DFT results

Q: What does r2SCAN give for an O atom (bonded to 1 In and 2 Ga; 2.92 Å from the defect) at interstitial H (charge -1; as H on metal; nearest metals In at 1.8 Å, In at 2.3 Å, Ga at 3.2 Å, Zn at 3.5 Å and Ga at 3.5 Å) in low-density amorphous InGaZnO$_{4}$ (5.53 g/cm³) (remark: such values missed their lab check; a learned potential made the glass; usually not the lowest form at this charge)?
A: The ¹⁷O quadrupolar coupling constant C_Q is 5.72 MHz and the η$_{Q}$ is 0.37.